O2 Ti1 (P3_221); HSE; calculated band gap: 4.88 eV [observed: O2 Ti1 (anatase, I41/amd): band gap = 3.2 eV (bulk value)]
Ca1 Ga2 Pb2 Zr1 (Amm2); LDA; calculated band gap: 0.00 eV
AlBN2 (P3m1), (11-20) surface, 7.1 Å film; PW91; calculated band gap: 2.50 eV
N1 Nb1 (I4_1md), (110) surface plane, 17.5 Å film; GGA-PBE; calculated band gap: 0.27 eV [observed: bulk N1 Nb1 (phase not stated): band gap = 0 eV (a metal, no gap)]
GaAl5AsP5 (Pmm2); GGA-PBEsol; calculated band gap: 1.32 eV
ordered Al0.4In0.2Ga0.4P0.6As0.4 (Cm), (010) surface plane, 8.0 Å film; PBE+D3(BJ); calculated band gap: 1.32 eV
Ga2 N1 P1 (P-4m2); mBJ; calculated band gap: 0.46 eV
Ni3Ga4 (C2/m); GGA-PBEsol; calculated band gap: 0.00 eV